Calculated properties

compound  symmetry  method  magnetic moment [μB per atom]
RbCuHfSeS2  Cmcm  r2SCAN meta-GGA  0.00